Simulation summary

We ran RPBE-D3//r2SCAN+rVV10 on ZrCp(NMe2)3 adsorbed on fluorinated rutile SnO2(110), with 4.7 terminal F and 4.7 bridging F per nm² (coverage 0.78 per nm², reacted: its Zr on 2 F, rearranged, and in the adsorbate 5 Zr-C bonds opened and 1 C-N bond formed) (remark: not checked against measurements; electrons probably enter the slab's conduction band, so it's sensitive to the cell and method; depends on the slab's thickness; other products may be lower) and found that its reactive adsorption energy E<sub>ads</sub> vs. gas-phase adsorbate (more negative = stronger binding) is -3.59 eV.
When the gas-phase protolysis TiCp(OH)Cl2 + H2O → TiCp(OH)2Cl + HCl is calculated with transition-state theory with Eckart tunneling on r2SCAN-D4//ωB97X-D3(BJ) (remark: the same calculation in ωB97M-V missed its lab check on rates), the log₁₀ of the rate coefficient in cm³ molecule⁻¹ s⁻¹ at 100 °C in the high-pressure limit is -18.0, the log₁₀ of the rate coefficient in cm³ molecule⁻¹ s⁻¹ at 200 °C in the high-pressure limit is -17.3, the log₁₀ of the rate coefficient in cm³ molecule⁻¹ s⁻¹ at 300 °C in the high-pressure limit is -16.7 and the log₁₀ of the rate coefficient in cm³ molecule⁻¹ s⁻¹ at 400 °C in the high-pressure limit is -16.4.